DFT results

TcCu2O3 [C2/m] | r²SCAN+U | magnetic moment: 0.0 μB/atom